Simulation summary

MACE-MPA-0+D3(BJ) (machine-learned potential) run on B2Ba2ClO6Y in P2_1/m, no. 11, neutral vacant barium site (VBa) (11-fold site), vs. pure elements, 48 atoms/cell finished: ΔEf = 6.94 eV
mBEEF run on BaMg2PtAu in I4mm, neutral Pt-on-Au antisite, 25-atom cell, from the pure elements (remark: doubtful: it includes the strain energy of another functional's geometry) finished: ΔEf = -0.14 eV
r2SCAN run on intermetallic Ca6Zn5Sn in Immm, no. 71, neutral carbon at an interstitial site (C_i), vs. pure elements, 24 atoms/cell finished: ΔEf = 0.84 eV
BEEF-vdW run on intermetallic Y2Au4ZnGa3 in P-4m2, no. 115, neutral vacant gallium site (VGa) (5-fold site), vs. pure elements, 30 atoms/cell (remark: doubtful: it includes the strain energy of another functional's geometry) finished: ΔEf = 0.17 eV
mBEEF run on silver vanadium fluoride AgVF6 in C2/m, no. 12, neutral vacant silver site (Va_Ag), vs. pure elements, 32 atoms/cell (remark: doubtful: it includes the strain energy of another functional's geometry) finished: ΔEf = 2.40 eV
vdW-DF-cx run on La5Si2Te in Fmmm, neutral La vacancy (3-fold site), 32-atom cell, from the pure elements (remark: doubtful: it includes the strain energy of another functional's geometry) finished: ΔEf = 1.83 eV
r2SCAN run on ordered In0.5Ga0.5P0.5As0.5 in R3m, no. 160, neutral vacant phosphorus site (VP) (site 2 of 4), vs. pure elements, 48 atoms/cell finished: ΔEf = 2.74 eV
HSE06 run on hafnium vanadium phosphide HfV6P4 in P-6m2, no. 187, neutral vacant phosphorus site (Va_P) (6-fold site), vs. pure elements, 33 atoms/cell (remark: doubtful: it includes the strain energy of another functional's geometry) finished: ΔEf = 3.96 eV
r2SCAN run on InGaB2P4 in Amm2, neutral P-on-Ga antisite, 32-atom cell, from the pure elements finished: ΔEf = 2.58 eV
r2SCAN run on intermetallic TiFe4In in F-43m, no. 216, neutral iron antisite on the titanium site (FeTi), vs. pure elements, 24 atoms/cell (remark: doubtful) finished: ΔEf = 1.53 eV
r2SCAN+rVV10 run on Cr5MnSi2 in P-4m2, neutral Mn vacancy, 32-atom cell, from the pure elements finished: ΔEf = 2.18 eV
HSE06 run on intermetallic NbAgIn2 in P4/mmm, no. 123, neutral interstitial niobium (Nb_i), vs. pure elements, 32 atoms/cell (remark: doubtful: it includes the strain energy of another functional's geometry) finished: ΔEf = 4.70 eV